DFT results

We ran r2SCAN+rVV10 on the band of the Si-O stretch of OH bonded to Hf and Si (mixed with the motion of the slab's own bonds; one mode per cell) at the reacting site after the step O-HfCl3* + H2O → O-HfCl2(OH)* + HCl (earlier: HfCl4 binds at O-H and loses Cl as HCl) on (101) surface of α-cristobalite SiO2 with 4.9 Q³ silanols/nm² (supercell cross-section 1.6 nm²) (remark: the product may have lower forms) and found that its ⟨d⟩ of the stretching bonds is 1.676 Å, its bond-projected interatomic force constant in Cartesian coordinates is 18.8 eV/Å² and its weight of the assigned motion in the band is 44 %.
We ran LAK on r2SCAN geometries on an O atom (bonded to 2 In and 1 Ga; 2.87 Å from the defect) at an O vacancy (charge +2; the missing O was bonded to 2 Ga and 2 Zn; nearest metals Ga at 2.1 Å, Zn at 2.2 Å, Zn at 2.3 Å, Ga at 2.3 Å and In at 3.4 Å) in InGaZnO4 (amorphous, quench rate = 3 K/ps) (remark: such values missed their lab check; a learned potential made the glass) and found that its ¹⁷O quadrupolar coupling constant C_Q is 4.20 MHz.
We ran HSE06 (relaxed in HSE06) + transition-state theory with r2SCAN prefactors on interstitial H in amorphous Ga-Zn oxide (Ga:Zn = 2:1) (168-atom sample no. 5) (remark: a learned potential made the glass; the activation energy is too high, to judge by measurements) and found that its lg(D / cm² s⁻¹) at 100 °C, Fermi level at E_C, with trapping at charge -1 is -25.8, its lg(D / cm² s⁻¹) at 200 °C, Fermi level at E_C, with trapping at charge -1 is -20.5, its lg(D / cm² s⁻¹) at 300 °C, Fermi level at E_C, with trapping at charge -1 is -17.1 and its lg(D / cm² s⁻¹) at 400 °C, Fermi level at E_C, with trapping at charge -1 is -14.7.
When gaseous SiH2Cl2⁻ (doublet, anion of: dichlorosilane (DCS)) is calculated with ωB97X-D3(BJ), the ZPE is 0.492 eV, the lowest harmonic vibrational frequency is 156 cm^-1 and the highest harmonic vibrational frequency is 2188 cm^-1.
We ran ωB97X-D3(BJ) on the transition state of the gas-phase ligand exchange Mo(CH2CHCH2)Cp(CO)2 + AlH3 → MoHCp(CO)2 + AlH2(CH2CHCH2) (elementary reaction 1 of 2 in the spin-singlet route) and found that its Al-C bond distance (bond that forms during the reaction) is 2.16 Å and its Al-C MBO (bond formed on reaction) is 0.55.
We ran r2SCAN+rVV10 on trisilylamine adsorbed on Ru(0001), with a full layer of H in fcc hollows (non-dissociative adsorption, θ = 0.99 nm⁻²) (remark: not checked against measurements) and found that its adsorption energy (negative if bound) is -0.58 eV.
We ran PBE0-D3(BJ)//ωB97X-D3(BJ) on the gas-phase dissociative ionization e⁻ + ZrCp2Cl2 → ZrCpCl2⁺ + Cp + 2 e⁻ (remark: not checked against measurements) and found that its thermochemical threshold at 0 K is 10.53 eV.
When an O atom (bonded to 3 Ga; 3.75 Å from the defect) at an O vacancy holding one H (charge -1; as H on metal; the missing O was bonded to 3 Ga; nearest metals Ga at 1.7 Å, Ga at 1.9 Å, Ga at 2.2 Å, Ga at 2.7 Å and Ga at 3.2 Å) in amorphous Ga2O3 is calculated with LAK on r2SCAN geometries (remark: such values missed their lab check; a learned potential made the glass; metals trap two of the electrons, and in HSE06 such forms are almost never as stable as charge +1), the ¹⁷O quadrupolar coupling constant C_Q is 3.24 MHz.
When NH3 on bare (11-20)-oriented 4H-SiC (non-dissociative adsorption, θ = 0.93 nm⁻²) is calculated with rev-vdW-DF2//r2SCAN+rVV10 (remark: the same calculation in r2SCAN+rVV10 missed its lab check), the adsorption energy (negative if bound) is -2.21 eV.
When aqueous-phase scission of the silicon–oxygen bond in SiF3-OSi(OH)2F (a molecular model for SiO2) by the HF2⁻ ion (explicit solvation by 3 further H2O, 1 mol dm⁻³ etchant, by an associative mechanism) is calculated with ωB97M-V/SMD//B3LYP-D4 (remark: this method missed its lab check), the free energy of the pre-reaction complex with respect to the isolated reactants at 25 °C is -1.5 kJ/mol, the ΔG at 25 °C from the separated reactants to the first transition state (Si–F bond formation with hydrogen transfer) is 3.6 kJ/mol, the ΔG for forming the first intermediate, an adduct, from the separate reactants at 25 °C is -38.6 kJ/mol, the ΔG‡ of TS2 (Si–F bond making with H transfer, 25 °C) measured from the separated reactants is -18.1 kJ/mol, the relative free energy at 25 °C of the adduct formed as the second intermediate, with the sum of the isolated reactants set to zero is -45.5 kJ/mol and the ΔG(separated reactants → adduct IM3) at 25 °C is -53.8 kJ/mol.
When the reaction HF(g) → F(surface) + 1/2 H2(g) on clean C(100)-(2×1) surface of diamond, with symmetric dimers, after uptake of 23.7 F atoms/nm² (1.01 nm^2 surface supercell) is calculated with rev-vdW-DF2//r2SCAN+rVV10 (remark: r2SCAN+rVV10 missed its lab check on metals; a rebuilt layer, which a real surface needn't reach; r2SCAN+rVV10's magnetism here may be an artefact), the mean differential reaction energy over the range from zero to this coverage is -0.21 eV.
When the aqueous equilibrium [Bi(H2O)8]³⁺ + C2H3O2⁻ ⇌ [Bi(C2H3O2)(H2O)6]²⁺ + 2 H2O (ligand, in any protonation state: acetate) is calculated with ωB97M-V/C-PCM//B3LYP-D4 with no outer waters (remark: the same calculation in ωB97M-V/SMD missed its lab check), the log10 K_assoc at T = 25 °C is 20.5.